First-principles data

LDA gives Gd-doped polar orthorhombic Hf0.5Zr0.5O2 (Pca2₁) with Gd on 6.25% of cation sites and charge-compensating vacancies on 1.56% of O sites (0% biaxially strained (111) film, disorder represented by a single Hf15Zr15Gd2O63 SQS, concerted polarization flip via Pbcm as the oxygens pass between cations from one side of their plane to the other) (remark: the same calculation in r2SCAN+rVV10 missed its lab check; real films switch at far lower fields) a homogeneous-switching coercive field from the path's steepest slope, forward of 18.3 MV/cm and an intrinsic coercive field from the maximum slope of the switching path, backward of 17.3 MV/cm.
GGA-PBEsol gives Ga-doped polar orthorhombic Hf0.5Zr0.5O2 (Pca2₁) with Ga on 6.25% of cation sites and charge-compensating vacancies on 1.56% of O sites (-1% biaxially strained (111) film, disorder represented by a single Hf15Zr15Ga2O63 SQS, concerted polarization flip via Pbcm as the oxygens pass between cations from one side of their plane to the other) (remark: the same calculation in r2SCAN+rVV10 missed its lab check; real films switch at far lower fields) a homogeneous-switching coercive field from the path's steepest slope, forward of 16.1 MV/cm and an intrinsic coercive field from the maximum slope of the switching path, backward of 14.7 MV/cm.
LDA predicts that Al-doped polar orthorhombic Hf0.5Zr0.5O2 (Pca2₁) with Al on 6.25% of cation sites and charge-compensating vacancies on 1.56% of O sites ((111) film, +1% biaxial strain, Hf15Zr15Al2O63 SQS cell, homogeneous polarization switching via the tetragonal phase) (remark: the same calculation in r2SCAN+rVV10 missed its lab check; the tetragonal structure is distorted; real films switch at far lower fields) has a homogeneous-switching coercive field from the path's steepest slope, forward of 9.2 MV/cm and an intrinsic coercive field from the maximum slope of the switching path, backward of 5.9 MV/cm.
r²SCAN predicts that HfO2 (Pca2₁) (coherent (nucleation-free) switching through Pbcm, oxygen shifting across the cation planes, (101) film, +1% biaxial strain) (remark: the same calculation in r2SCAN+rVV10 missed its lab check; real films switch at far lower fields) has a homogeneous-switching coercive field from the path's steepest slope, forward of 19.4 MV/cm and an intrinsic coercive field from the maximum slope of the switching path, backward of 19.4 MV/cm.
r²SCAN predicts that Ge-doped polar orthorhombic ZrO2 (Pca2₁) with Ge on 6.25% of cation sites (-1% biaxially strained (001) film, disorder represented by a single Zr30Ge2O64 SQS, concerted polarization flip via Pbcm as the oxygens pass between cations from one side of their plane to the other) (remark: the same calculation in r2SCAN+rVV10 missed its lab check; real films switch at far lower fields) has a homogeneous-switching coercive field from the path's steepest slope, forward of 17.3 MV/cm and an intrinsic coercive field from the maximum slope of the switching path, backward of 17.5 MV/cm.
r²SCAN gives polar orthorhombic (Pca21) HfO2 with Er on 6.25% of the cation sites and compensating vacancies on 1.56% of the O sites (stress-free, one quasi-random Hf30Er2O63 cell, uniform polarization reversal with oxygen crossing the cation planes, through Pbcm) (remark: the same calculation in r2SCAN+rVV10 missed its lab check; real films switch at far lower fields) a homogeneous-switching coercive field from the path's steepest slope, forward of 19.4 MV/cm and an intrinsic coercive field from the maximum slope of the switching path, backward of 19.1 MV/cm.
LDA gives Sc-doped polar orthorhombic ZrO2 (Pca2₁) with Sc on 6.25% of cation sites and charge-compensating vacancies on 1.56% of O sites (-2% biaxially strained (111) film, disorder represented by a single Zr30Sc2O63 SQS, concerted polarization flip via Pbcm as the oxygens pass between cations from one side of their plane to the other) (remark: the same calculation in r2SCAN+rVV10 missed its lab check; real films switch at far lower fields) a homogeneous-switching coercive field from the path's steepest slope, forward of 15.1 MV/cm and an intrinsic coercive field from the maximum slope of the switching path, backward of 14.8 MV/cm.
GGA-PBEsol predicts that Sr-doped polar orthorhombic ZrO2 (Pca2₁) with Sr on 3.12% of cation sites and charge-compensating vacancies on 1.56% of O sites (0% biaxially strained (001) film, disorder represented by a single Zr31SrO63 SQS, concerted polarization flip via Pbcm as the oxygens pass between cations from one side of their plane to the other) (remark: the same calculation in r2SCAN+rVV10 missed its lab check; real films switch at far lower fields) has a homogeneous-switching coercive field from the path's steepest slope, forward of 15.3 MV/cm and an intrinsic coercive field from the maximum slope of the switching path, backward of 15.2 MV/cm.
r²SCAN gives Bi-doped polar orthorhombic HfO2 (Pca2₁) with Bi on 12.5% of cation sites and charge-compensating vacancies on 3.12% of O sites (fully relaxed, one Hf28Bi4O62 SQS, uniform switching through the tetragonal P4_2/nmc structure) (remark: the same calculation in r2SCAN+rVV10 missed its lab check; real films switch at far lower fields) a homogeneous-switching coercive field from the path's steepest slope, forward of 12.3 MV/cm and an intrinsic coercive field from the maximum slope of the switching path, backward of 12.7 MV/cm.
GGA-PBEsol gives Ba-doped polar orthorhombic HfO2 (Pca2₁) with Ba on 3.12% of cation sites and charge-compensating vacancies on 1.56% of O sites ((001) film, -2% biaxial strain, Hf31BaO63 SQS cell, homogeneous polarization switching via the tetragonal phase) (remark: the same calculation in r2SCAN+rVV10 missed its lab check; the tetragonal structure is distorted; real films switch at far lower fields) a homogeneous-switching coercive field from the path's steepest slope, forward of 22.8 MV/cm and an intrinsic coercive field from the maximum slope of the switching path, backward of 10.6 MV/cm.
r2SCAN+rVV10 predicts that wurtzite GaN doped with 16.7% Y on the cation sites (0 GPa, one Ga40Y8N48 quasirandom supercell, spatially uniform +P to −P switching through P6_3/mmc) (remark: this method missed its lab check; real films switch at far lower fields) has a homogeneous-switching coercive field from the path's steepest slope, forward of 30.8 MV/cm and an intrinsic coercive field from the maximum slope of the switching path, backward of 30.8 MV/cm.
r²SCAN gives ZrO2 in the polar orthorhombic Pca2_1 structure with Y replacing 6.25% of the cations and O vacancies on 1.56% (compensating) and 1.56% (uncompensated) of the O sites (stress-free boundary conditions, one quasirandom Zr30Y2O62 simulation cell, whole-cell polarization switching that swaps polar and spacer layers) (remark: the same calculation in r2SCAN+rVV10 missed its lab check; real films switch at far lower fields) a homogeneous-switching coercive field from the path's steepest slope, forward of 7.1 MV/cm and an intrinsic coercive field from the maximum slope of the switching path, backward of 6.9 MV/cm.
LDA gives polar orthorhombic (Pca21) ZrO2 with Y on 6.25% of the cation sites and Ta on 6.25% of the cation sites ((001) film at 0% biaxial strain, one quasi-random Zr28Y2Ta2O64 cell, uniform polarization reversal through the tetragonal structure) (remark: the same calculation in r2SCAN+rVV10 missed its lab check; probably an upper bound; real films switch at far lower fields) a homogeneous-switching coercive field from the path's steepest slope, forward of 10.1 MV/cm and an intrinsic coercive field from the maximum slope of the switching path, backward of 9.3 MV/cm.
r²SCAN predicts that wurtzite-type AlN doped with magnesium on 2.08% of the cation sites and oxygen on 2.08% of the anion sites (0 GPa, one Al47MgN47O quasirandom supercell, spatially uniform +P to −P switching through P6_3/mmc) (remark: the same calculation in r2SCAN+rVV10 missed its lab check; real films switch at far lower fields) has a homogeneous-switching coercive field from the path's steepest slope, forward of 31.2 MV/cm and an intrinsic coercive field from the maximum slope of the switching path, backward of 31.2 MV/cm.
r²SCAN gives polar orthorhombic (space group No. 29, Pca2_1) ZrO2 containing Mo on 6.25% of cation sites and compensating cation-site vacancies on 3.12% of cation sites (fully relaxed, one Zr29Mo2O64 SQS, uniform switching through the tetragonal P4_2/nmc structure) (remark: the same calculation in r2SCAN+rVV10 missed its lab check; real films switch at far lower fields) a homogeneous-switching coercive field from the path's steepest slope, forward of 7.9 MV/cm and an intrinsic coercive field from the maximum slope of the switching path, backward of 6.2 MV/cm.
GGA-PBEsol predicts that Si-doped polar orthorhombic HfO2 (Pca2₁) with Si on 6.25% of cation sites ((111) film, 0% biaxial strain, Hf30Si2O64 SQS cell, homogeneous polarization switching via the tetragonal phase) (remark: the same calculation in r2SCAN+rVV10 missed its lab check; the tetragonal structure is distorted; real films switch at far lower fields) has a homogeneous-switching coercive field from the path's steepest slope, forward of 11.7 MV/cm and an intrinsic coercive field from the maximum slope of the switching path, backward of 9.7 MV/cm.
r2SCAN+rVV10 gives Y-doped polar orthorhombic Hf0.5Zr0.5O2 (Pca2₁) with Y on 6.25% of cation sites and charge-compensating vacancies on 1.56% of O sites (-1% biaxially strained (111) film, disorder represented by a single Hf15Zr15Y2O63 SQS, concerted polarization flip via Pbcm as the oxygens pass between cations from one side of their plane to the other) (remark: this method missed its lab check; real films switch at far lower fields) a homogeneous-switching coercive field from the path's steepest slope, forward of 16.8 MV/cm and an intrinsic coercive field from the maximum slope of the switching path, backward of 15.5 MV/cm.
r²SCAN predicts that wurtzite GaN doped with 2.08% B on the cation sites (0 GPa, one Ga47BN48 quasirandom supercell, spatially uniform +P to −P switching through P6_3/mmc) (remark: the same calculation in r2SCAN+rVV10 missed its lab check; real films switch at far lower fields) has a homogeneous-switching coercive field from the path's steepest slope, forward of 37.7 MV/cm and an intrinsic coercive field from the maximum slope of the switching path, backward of 37.7 MV/cm.
r2SCAN+rVV10 gives Al-doped polar orthorhombic HfO2 (Pca2₁) with Al on 18.8% of cation sites and charge-compensating vacancies on 4.69% of O sites (fully relaxed, one Hf26Al6O61 SQS, uniform shift-across (SA) switching path through Pbcm, O passing through the cation planes) (remark: this method missed its lab check; the polar phase is strongly distorted; real films switch at far lower fields) a homogeneous-switching coercive field from the path's steepest slope, forward of 20.4 MV/cm and an intrinsic coercive field from the maximum slope of the switching path, backward of 20.5 MV/cm.
r2SCAN+rVV10 predicts that Ti-doped polar orthorhombic ZrO2 (Pca2₁) with Ti on 6.25% of cation sites ((001) film, +3% biaxial strain, Zr30Ti2O64 SQS cell, homogeneous polarization switching with polar and spacer layers interchanged) (remark: this method missed its lab check; the path passes a structure below both polar states; real films switch at far lower fields) has a homogeneous-switching coercive field from the path's steepest slope, forward of 25.9 MV/cm and an intrinsic coercive field from the maximum slope of the switching path, backward of 24.2 MV/cm.
r²SCAN gives wurtzite GaN with Zn on 8.33% of the cation sites and Si on 8.33% of the cation sites (stress-free, one quasi-random Ga40Zn4Si4N48 cell, uniform polarization reversal through the layered hexagonal structure) (remark: the same calculation in r2SCAN+rVV10 missed its lab check; real films switch at far lower fields) a homogeneous-switching coercive field from the path's steepest slope, forward of 40.3 MV/cm and an intrinsic coercive field from the maximum slope of the switching path, backward of 41.8 MV/cm.
GGA-PBEsol gives Ti-substituted wurtzite GaN (cation-site fraction 12.5%) with compensating cation vacancies (cation-site fraction 4.17%) (0 GPa, one Ga40Ti6N48 quasirandom supercell, spatially uniform +P to −P switching through P6_3/mmc) (remark: the same calculation in r2SCAN+rVV10 missed its lab check; real films switch at far lower fields) a homogeneous-switching coercive field from the path's steepest slope, forward of 28.9 MV/cm and an intrinsic coercive field from the maximum slope of the switching path, backward of 26.0 MV/cm.
r2SCAN+rVV10 predicts that Sc-doped polar orthorhombic Hf0.5Zr0.5O2 (Pca2₁) with Sc on 6.25% of cation sites and charge-compensating vacancies on 1.56% of O sites ((001) film, 0% biaxial strain, Hf15Zr15Sc2O63 SQS cell, homogeneous polarization switching via the tetragonal phase) (remark: this method missed its lab check; real films switch at far lower fields) has a homogeneous-switching coercive field from the path's steepest slope, forward of 11.7 MV/cm and an intrinsic coercive field from the maximum slope of the switching path, backward of 10.8 MV/cm.
GGA-PBEsol predicts that polar orthorhombic (Pca21) Hf0.25Zr0.75O2 (stress-free, one quasi-random Zr24Hf8O64 cell, uniform polarization reversal with oxygen crossing the cation planes, through Pbcm) (remark: the same calculation in r2SCAN+rVV10 missed its lab check; real films switch at far lower fields) has a homogeneous-switching coercive field from the path's steepest slope, forward of 15.3 MV/cm and an intrinsic coercive field from the maximum slope of the switching path, backward of 15.3 MV/cm.